Mg4Rh2AgAu (R-3m), gold-197 Mössbauer spectra / r2SCAN meta-GGA / Au quadrupole splitting 0.01 mm/s
Ti2AuGa (P4/mmm), gold-197 Mössbauer spectra / r2SCAN meta-GGA / Au quadrupole splitting -1.86 mm/s / EFG V_zz (Au) -17.6 ×10²¹ V/m² / η of the EFG at Au 0.00